DFT results

α-quartz SiO2, Ga–N defect pair (Ga(Si)–N(O)), charge 0, spin 1, about C1 symmetry, nucleus: N with 1 Si at 1.77 Å and 1 Ga at 2.00 Å, part of the defect and with the most spin | HSE06 hybrid DFT | PAW-sphere p spin population of the atom: 1.174 electrons
wurtzite GaN in P63mc, Co on Ga's site, charge -1, spin 3/2, about C3v symmetry, nucleus: N with 4 Ga at 1.93 to 1.96 Å, 4.92 Å from the atom with the most spin, mean of 6 alike | HSE06 hybrid DFT | PAW-sphere p spin population of the atom: 0.002 electrons